Computed values

* InGaZnO4 with an amorphous structure, O atom (bonded to 1 In and 3 Zn; 3.23 Å from the defect) at an O vacancy holding one H (charge -1; as H on metal; the missing O was bonded to 1 In and 2 Ga; nearest metals Ga at 1.5 Å, Zn at 1.6 Å, Zn at 2.3 Å, Ga at 2.5 Å and Ga at 3.0 Å): LAK on r2SCAN geometries (remark: such values missed their lab check; a learned potential made the glass; metals trap two of the electrons, and in HSE06 such forms are almost never as stable as charge +1) ¹⁷O quadrupole coupling constant (C_Q) -1.77 MHz
* a-InGaZnO (In:Ga:Zn = 2:1:1), O atom (bonded to 3 In; 3.80 Å from the defect) at an O vacancy holding two H (charge +2; as one H on metal and a hydroxyl; the missing O was bonded to 2 In and 2 Zn; nearest metals Zn at 1.9 Å, In at 2.2 Å, In at 2.2 Å, Zn at 2.6 Å and Zn at 3.5 Å): LAK on r2SCAN geometries (remark: such values missed their lab check; a learned potential made the glass) ¹⁷O quadrupole coupling constant (C_Q) 4.14 MHz
* amorphous oxide of In and Ga in the atomic ratio 1:1, O atom (bonded to 3 In and 1 Ga; 3.01 Å from the defect) at interstitial H (charge +1; as a hydroxyl; nearest metals Ga at 2.4 Å, In at 2.6 Å, Ga at 2.9 Å, In at 3.0 Å and In at 3.2 Å): LAK on r2SCAN geometries (remark: such values missed their lab check; a learned potential made the glass) ¹⁷O quadrupole coupling constant (C_Q) 2.04 MHz
* a-InGaZnO (In:Ga:Zn = 4:2:3), O atom (bonded to 2 In and 2 Zn; 3.25 Å from the defect) at interstitial H (charge -1; as H on metal; nearest metals Zn at 1.6 Å, In at 1.9 Å, In at 2.4 Å, In at 3.1 Å and In at 3.2 Å): LAK on r2SCAN geometries (remark: such values missed their lab check; a learned potential made the glass; usually not the lowest form at this charge; includes a lasting rearrangement of the glass) ¹⁷O quadrupole coupling constant (C_Q) 2.76 MHz
* amorphous In-Ga oxide (In:Ga = 3:1), O atom (bonded to 2 In and 1 Ga; 3.21 Å from the defect) at an O vacancy (charge +2; the missing O was bonded to 2 In and 1 Ga; nearest metals In at 2.1 Å, Ga at 2.4 Å, In at 2.8 Å, In at 3.1 Å and In at 3.5 Å): r2SCAN (remark: such values missed their lab check; a learned potential made the glass; includes a lasting rearrangement of the glass) ¹⁷O quadrupole coupling constant (C_Q) 5.73 MHz, quadrupolar asymmetry parameter η_Q 0.18
* a-InGaZnO (In:Ga:Zn = 3:1:2), O atom (neighbours Zn at 1.89 Å (which has 4 O), In at 2.05 Å (4 O), In at 2.08 Å (5 O); 3.48 Å from the defect) at interstitial H (charge -1; as H on metal; nearest metals Zn at 1.7 Å, In at 2.0 Å, Ga at 2.9 Å, Zn at 2.9 Å and Zn at 3.2 Å): LAK on r2SCAN geometries (remark: such values missed their lab check; a learned potential made the glass; usually not the lowest form at this charge) ¹⁷O quadrupole coupling constant (C_Q) 5.98 MHz, quadrupolar asymmetry parameter η_Q 0.15
* a-InGaZnO (In:Ga:Zn = 1:3:2), O atom (bonded to 3 Ga; 3.22 Å from the defect) at interstitial H (charge -1; as H on metal; nearest metals In at 1.8 Å, Zn at 2.0 Å, In at 2.8 Å, Ga at 2.9 Å and Zn at 3.2 Å): HSE06 on r2SCAN geometries (remark: such values missed their lab check; a learned potential made the glass; usually not the lowest form at this charge) ¹⁷O quadrupole coupling constant (C_Q) 5.63 MHz
* a-InGaZnO (In:Ga:Zn = 1:3:6), O atom (bonded to 1 Ga and 3 Zn; 2.46 Å from the defect) at an O vacancy (charge 0; the missing O was bonded to 1 Ga and 2 Zn; nearest metals Ga at 1.5 Å, Zn at 1.6 Å, Zn at 2.6 Å, Ga at 2.9 Å and Zn at 3.7 Å): LAK on r2SCAN geometries (remark: such values missed their lab check; a learned potential made the glass; includes a lasting rearrangement of the glass) ¹⁷O quadrupole coupling constant (C_Q) 1.05 MHz
* amorphous In-Ga-Zn oxide (In:Ga:Zn = 1:1:2), O atom (bonded to 1 In, 1 Ga and 2 Zn at 1.98 to 2.21 Å), defect-free, quenched sample 2: LAK on r2SCAN geometries (remark: such values missed their lab check; a learned potential made the glass) ¹⁷O quadrupole coupling constant (C_Q) 1.52 MHz
* In2O3 with an amorphous structure, O atom (bonded to 4 In at 2.12 to 2.30 Å), quenched, defect-free, sample ID 1: LAK on r2SCAN geometries (remark: such values missed their lab check; a learned potential made the glass) ¹⁷O quadrupole coupling constant (C_Q) 1.99 MHz
* amorphous oxide of In and Zn in the atomic ratio 1:5, O atom (bonded to 4 Zn; 3.63 Å from the defect) at interstitial H (charge -1; as H on metal; nearest metals Zn at 1.6 Å, Zn at 1.7 Å, Zn at 2.4 Å, Zn at 2.6 Å and Zn at 3.1 Å): LAK on r2SCAN geometries (remark: such values missed their lab check; a learned potential made the glass; usually not the lowest form at this charge) ¹⁷O quadrupole coupling constant (C_Q) 1.37 MHz
* a-InGaZnO (In:Ga:Zn = 5:1:6), O atom (bonded to 4 Zn; 3.14 Å from the defect) at an O vacancy holding two H (charge +2; as one H on metal and a hydroxyl; the missing O was bonded to 2 In and 1 Ga; nearest metals Ga at 1.7 Å, In at 2.1 Å, Zn at 3.2 Å, In at 3.3 Å and Zn at 3.4 Å): HSE06 on r2SCAN geometries (remark: such values missed their lab check; a learned potential made the glass; the sign means little, as η is near 1) ¹⁷O quadrupole coupling constant (C_Q) 2.65 MHz